compound, theory, remark, electron barrier [eV], hole barrier [eV]
K2Te (111) contacted by Zr3Al3C5 (0001), r²SCAN+rVV10 with HSE06 band edges, this method failed a lab check: a barrier's change between two metals on one substrate, -0.0917, 2.87
Cr2O3 (0001) contacted by FeNi3 (111), r²SCAN+rVV10 with HSE06 band edges, this method failed a lab check: a barrier's change between two metals on one substrate, 1.86, 2.68